1. pristine (100) surface of TiN, MoO2Cl2 adsorbed on a full inhibitor layer of diethyl sulfide (bound by Et2S → C2H5S* + C2H5*; 2.2 per nm²), less one molecule per cell,, 1.78 nm² cell, gas at 10 Pa: transition-state theory on rev-vdW-DF2//r²SCAN+rVV10 (remark: not checked against measurements; with estimated vibrations) log10 θ<sub>eq</sub> of the intact molecule at 400 °C, neglecting reactions 0.0